Calculated properties

ωB97M-V//ωB97X-D3(BJ) predicts that gaseous Pt(allyl)2 (name: bis(allyl)platinum) (remark: not checked against measurements) has a vertical ionisation energy (VIE) of 7.88 eV and an adiabatic ionisation energy of 7.50 eV.
CCSD(T)//ωB97X-D3(BJ) predicts that gaseous AlH3(NMe3) (name: trihydrido(trimethylamine)aluminium) (remark: not checked against measurements) has a vertical ionisation energy (VIE) of 9.89 eV and an adiabatic ionisation energy of 8.69 eV.
ωB97M-V//ωB97X-D3(BJ) predicts that gaseous Cu(nacnac)(PH3) (name: (N,N'-dimethyl-2,4-pentanediiminato)(phosphine)copper) (remark: not checked against measurements) has a vertical ionisation energy (VIE) of 6.39 eV and an adiabatic ionisation energy of 6.25 eV.
PBE0-D3(BJ)//ωB97X-D3(BJ) predicts that gaseous SiCl2(OH)2 (name: dichlorodihydroxysilane) (remark: not checked against measurements) has a vertical ionisation energy (VIE) of 11.32 eV, an adiabatic ionisation energy of 10.82 eV, an electron affinity (adiabatic) of 0.23 eV and a vertical photodetachment energy of the anion of 2.86 eV.
ωB97M-V//ωB97X-D3(BJ) gives gaseous SiMe2(vinyl) (name: dimethyl(vinyl)silicon) (remark: not checked against measurements) a vertical ionisation energy (VIE) of 6.91 eV, an adiabatic ionisation energy of 5.99 eV, an EA_v of 0.49 eV, an electron affinity (adiabatic) of 1.06 eV and a vertical photodetachment energy of the anion of 1.56 eV.
B2GP-PLYP-D3(BJ)//ωB97X-D3(BJ) gives gaseous InCl(OH) (name: chloro(hydroxo)indium) (remark: not checked against measurements) a vertical ionisation energy (VIE) of 8.87 eV, an adiabatic ionisation energy of 7.93 eV, an EA_v of 2.34 eV, an electron affinity (adiabatic) of 2.96 eV and a vertical photodetachment energy of the anion of 3.43 eV.
CCSD(T)//ωB97X-D3(BJ) predicts that gaseous GeFI3 (name: fluorotriiodogermane) has a vertical ionisation energy (VIE) of 9.72 eV.
r2SCAN-D4//ωB97X-D3(BJ) predicts that gaseous TiH (name: titanium monohydride) (remark: not checked against measurements) has a vertical ionisation energy (VIE) of 6.87 eV, an adiabatic ionisation energy of 6.85 eV, an EA_v of 0.53 eV, an electron affinity (adiabatic) of 0.54 eV and a vertical photodetachment energy of the anion of 0.58 eV.
CCSD(T)//ωB97X-D3(BJ) predicts that gaseous ZnCp (name: (cyclopentadienyl)zinc) (remark: not checked against measurements) has a vertical ionisation energy (VIE) of 7.88 eV, an adiabatic ionisation energy of 7.49 eV, an EA_v of 1.26 eV, an electron affinity (adiabatic) of 1.71 eV and a vertical photodetachment energy of the anion of 2.77 eV.
r2SCAN-D4//ωB97X-D3(BJ) gives gaseous NiF(dmap) (name: (1-dimethylamino-2-propoxo)fluoronickel) (remark: not checked against measurements) a vertical ionisation energy (VIE) of 8.09 eV, an adiabatic ionisation energy of 7.70 eV, an electron affinity (adiabatic) of 0.67 eV and a vertical photodetachment energy of the anion of 1.03 eV.
r2SCAN-D4//ωB97X-D3(BJ) gives gaseous CCl2Br2 (name: dibromodichloromethane) (remark: this method's mean absolute error is over its lab check's limit) a vertical ionisation energy (VIE) of 10.05 eV.
B2GP-PLYP-D3(BJ)//ωB97X-D3(BJ) gives gaseous SiH2Cl (name: chlorosilyl radical) (remark: not checked against measurements) a vertical ionisation energy (VIE) of 8.80 eV, an EA_v of 1.02 eV and a vertical photodetachment energy of the anion of 2.40 eV.
ωB97M-V//ωB97X-D3(BJ) predicts that gaseous BH(NMe3) (name: hydrido(trimethylamine)boron) (remark: not checked against measurements; a ground state's spin is unsure) has a vertical ionisation energy (VIE) of 6.17 eV and an adiabatic ionisation energy of 5.71 eV.
CCSD(T)//ωB97X-D3(BJ) predicts that gaseous BMe2(OH) (name: hydroxydimethylborane) (remark: not checked against measurements) has a vertical ionisation energy (VIE) of 11.02 eV and an adiabatic ionisation energy of 10.06 eV.
CCSD(T)//ωB97X-D3(BJ) predicts that gaseous IrH(CO) (name: carbonylhydridoiridium) (remark: not checked against measurements) has a vertical ionisation energy (VIE) of 8.46 eV, an adiabatic ionisation energy of 8.40 eV, an EA_v of 1.07 eV and a vertical photodetachment energy of the anion of 2.83 eV.
ωB97M-V//ωB97X-D3(BJ) gives gaseous Rh(MeCp)(CO) (name: carbonyl(methylcyclopentadienyl)rhodium) (remark: not checked against measurements; a ground state's spin is unsure) a vertical ionisation energy (VIE) of 6.83 eV, an adiabatic ionisation energy of 6.59 eV, an EA_v of 0.99 eV and an electron affinity (adiabatic) of 1.36 eV.
r2SCAN-D4//ωB97X-D3(BJ) predicts that gaseous SnF4(OMe2) (name: (dimethyl ether)tetrafluorotin) (remark: not checked against measurements) has a vertical ionisation energy (VIE) of 11.41 eV, an adiabatic ionization energy (cation is a weakly bound complex of fragments) of 10.12 eV, an EA_v of 0.44 eV, an AEA (anion consists of loosely bound fragments) of 1.89 eV and a VDE of the anion (dissociated into weakly bound fragments) of 4.04 eV.
B2GP-PLYP-D3(BJ)//ωB97X-D3(BJ) gives gaseous Si(nPr)(OMe)2 (name: dimethoxo(propyl)silicon) (remark: not checked against measurements) a vertical ionisation energy (VIE) of 7.07 eV, an adiabatic ionisation energy of 5.70 eV, an EA_v of 0.32 eV, an electron affinity (adiabatic) of 1.08 eV and a vertical photodetachment energy of the anion of 1.84 eV.
B2GP-PLYP-D3(BJ)//ωB97X-D3(BJ) predicts that gaseous MnI2 (name: manganese diiodide) (remark: not checked against measurements; includes a large, rough spin-orbit shift) has a vertical ionisation energy (VIE) of 9.28 eV.
ωB97M-V//ωB97X-D3(BJ) predicts that gaseous W(CO)5(OH2) (name: aquapentacarbonyltungsten) (remark: not checked against measurements; far from the other functionals) has a vertical ionisation energy (VIE) of 7.49 eV and an adiabatic ionisation energy of 7.18 eV.
ωB97M-V//ωB97X-D3(BJ) gives gaseous OiPr (name: isopropoxyl radical) (remark: not checked against measurements) a vertical ionisation energy (VIE) of 10.02 eV, an adiabatic ionization energy (rearranged cation) of 5.56 eV, an EA_v of 1.50 eV and a vertical photodetachment energy of the anion of 1.84 eV.
B2GP-PLYP-D3(BJ)//ωB97X-D3(BJ) gives gaseous AlH2 (name: aluminium dihydride) (remark: not checked against measurements) a vertical ionisation energy (VIE) of 7.87 eV, an EA_v of 0.60 eV, an electron affinity (adiabatic) of 0.93 eV and a vertical photodetachment energy of the anion of 1.23 eV.
PBE0-D3(BJ)//ωB97X-D3(BJ) gives gaseous IrOCl2 (name: dichlorooxoiridium) (remark: not checked against measurements) a vertical ionisation energy (VIE) of 9.85 eV, an adiabatic ionisation energy of 9.67 eV, an electron affinity (adiabatic) of 2.75 eV and a vertical photodetachment energy of the anion of 3.37 eV.
PBE0-D3(BJ)//ωB97X-D3(BJ) predicts that gaseous PbS (name: lead monosulfide) (remark: not checked against measurements) has a vertical ionisation energy (VIE) of 9.02 eV, an adiabatic ionisation energy of 8.72 eV, an EA_v of 1.00 eV, an electron affinity (adiabatic) of 1.14 eV and a vertical photodetachment energy of the anion of 1.18 eV.
PBE0-D3(BJ)//ωB97X-D3(BJ) gives gaseous Ga(NEt2)3 (name: tris(diethylamido)gallium) a vertical ionisation energy (VIE) of 6.96 eV.
ωB97M-V//ωB97X-D3(BJ) predicts that gaseous BrF4 (name: bromine tetrafluoride) (remark: not checked against measurements) has a vertical ionisation energy (VIE) of 12.39 eV, an adiabatic ionisation energy of 10.78 eV, an EA_v of 3.97 eV, an electron affinity (adiabatic) of 5.30 eV and a vertical photodetachment energy of the anion of 6.02 eV.
r2SCAN-D4//ωB97X-D3(BJ) predicts that gaseous CrOF4 (name: tetrafluorooxochromium) (remark: not checked against measurements; the double hybrid and the other functionals disagree) has a vertical ionisation energy (VIE) of 13.58 eV and an adiabatic ionization energy (rearranged cation) of 13.15 eV.
ωB97M-V//ωB97X-D3(BJ) gives gaseous RhCp(OH2) (name: aqua(cyclopentadienyl)rhodium) (remark: not checked against measurements) a vertical ionisation energy (VIE) of 6.15 eV, an adiabatic ionisation energy of 5.84 eV, an EA_v of 0.04 eV, an AEA (anion consists of loosely bound fragments) of 0.35 eV and a VDE of the anion (dissociated into weakly bound fragments) of 0.86 eV.
B2GP-PLYP-D3(BJ)//ωB97X-D3(BJ) predicts that gaseous SnMeCl2 (name: dichloro(methyl)tin) (remark: not checked against measurements) has a vertical ionisation energy (VIE) of 8.71 eV, an adiabatic ionisation energy of 7.78 eV, an EA_v of 2.43 eV, an electron affinity (adiabatic) of 3.14 eV and a vertical photodetachment energy of the anion of 3.55 eV.
CCSD(T)//ωB97X-D3(BJ) predicts that gaseous SrF2 (name: strontium difluoride) (remark: not checked against measurements) has a vertical ionisation energy (VIE) of 11.71 eV, an adiabatic ionisation energy of 10.68 eV, an EA_v of 0.67 eV, an electron affinity (adiabatic) of 0.75 eV and a vertical photodetachment energy of the anion of 0.88 eV.
PBE0-D3(BJ)//ωB97X-D3(BJ) gives gaseous Ir(hfac)(CO)2 (name: dicarbonyl(hexafluoroacetylacetonato)iridium) (remark: not checked against measurements) a vertical ionisation energy (VIE) of 8.98 eV, an adiabatic ionisation energy of 8.80 eV, an EA_v of 1.74 eV, an electron affinity (adiabatic) of 2.16 eV and a vertical photodetachment energy of the anion of 2.48 eV.
ωB97M-V//ωB97X-D3(BJ) gives gaseous YH2(NH2) (name: amidodihydridoyttrium) (remark: not checked against measurements) a vertical ionisation energy (VIE) of 9.14 eV, an adiabatic ionization energy (rearranged cation) of 6.93 eV, an EA_v of 0.20 eV, an electron affinity (adiabatic) of 0.47 eV and a vertical photodetachment energy of the anion of 0.62 eV.